DFT results

Crystal; Case; Functional; Remark; Base-10 logarithm of the ratio of the uptake rate on Ru(0001) to that on H-terminated SiC at 150 °C; Base-10 logarithm of the ratio of the uptake rate on Ru(0001) to that on H-terminated SiC at 250 °C; Base-10 logarithm of the ratio of the uptake rate on Ru(0001) to that on H-terminated SiC at 350 °C
bare Ru(0001) versus 4H-SiC(0001), with one H on each top Si atom; initial uptake of (1-ethyl-1,4-cyclohexadiene)(ethylbenzene)ruthenium with no inhibitor, P_prec = 10 Pa; transition-state theory on optB88-vdW//r2SCAN+rVV10 (no better than guessing on published processes); "r2SCAN+rVV10 missed its lab check on sticking probabilities; first steps on ideal surfaces, not a film's selectivity; this approach missed its lab check on selectivity; uptake on H-terminated SiC may be too low; uptake on Ru(0001) may be too high"; 13.7; 11.9; 10.6